With transition-state theory on r2SCAN+rVV10, we obtain for the reaction C8H11O2Si* + H2 → C8H12O2Si + H* at a full inhibitor layer of trimethoxy(phenyl)silane (bound by SiPh(OMe)3 + H* → SiC8H11O2* + CH4O; 2.1 per nm²) on amorphous SiO₂ film surface with an areal OH density of 4.1/nm² (1.45 nm² periodic slab, gas held at 10 Pa) (remark: this method missed its lab check on layers' densities and losses; one patch of a glass that a learned potential made; the slab has a lower form) an Arrhenius activation energy for reaction from the adsorbed state (250 °C) of 2.54 eV, a log10 of the frequency factor for reaction of the adsorbed molecule in s⁻¹ at 250 °C of 9.1, a log10(k/s⁻¹) from the adsorbed state at 250 °C of -15.4, a decadic logarithm of the reverse reaction rate constant, k in s⁻¹, at 250 °C of -0.3, an Arrhenius desorption energy E_des of the gaseous product, T = 250 °C of 0.65 eV and a log10 of the pre-exponential of the product desorption step in s⁻¹ at 250 °C of 18.9.